- WMn2Pt (P4/mmm, no. 123): optB88-vdW DOS within ~0.2 eV of E_F 0.821 states/eV per atom, Fermi-surface average of v_F 3.715 10⁵ m/s, spin polarization ratio near the Fermi energy -35.15 %, largest atomic spin magnetic moment 1.182 Bohr magnetons
- ZrTiZn (P4/mmm, no. 123): r2SCAN-L formation energy -0.1 eV/atom